DFT results

At the PBE+U level, SnMn3As4O16 [No. 6] shows a largest spin moment on one atom of 4.590 μB.